First-principles data

compound, space group, system, method, remark, "σn (direct multiphonon, 300 K, q = +2) [cm²]", "σn (direct multiphonon, 450 K, q = +2) [cm²]", direct multiphonon rate coefficient for electron capture at T = 300 K into the defect with initial charge q = +2 [cm³/s], "local Arrhenius activation energy of the electron-capture cross-section σn at about 300 K, trap charge +2 before capture [eV]"
monoclinic HfO2, P21/c, "C on O's site next to interstitial H, on the O site with 3 Hf neighbours at a mean 2.08 Å, net spin 1 μB at charge +2 and 0 μB at charge +1", HSE06 + one-dimensional multiphonon theory, "it has rearranged away from the named sites; one charge is never the lowest (negative U); other routes probably dominate; such values missed their lab check badly, and real capture can be far faster", 9.3e-24, 1.6e-22, 8.7e-17, 0.15